Crystal & Functional & Shortest Si-Si distance [Å] \\
\hline
the Σ3 (331)/(5 5 11)[1-10] asymmetric tilt grain boundary in diamond-cubic Si & r2SCAN meta-GGA & 2.31 \\